Simulation summary

Calculations on the intermediate in the aqueous cleavage of the Al-As bond of Al(OH)2(H2O)-AsH2 (a cluster model of AlAs) by water (3 further explicit waters, in pure water, hydrolysis; at this point: with the bond broken and no new group other than water on the metal) with B3LYP-D4/C-PCM yield a d(Al–As) for the bond to the leaving group of 4.284 Å.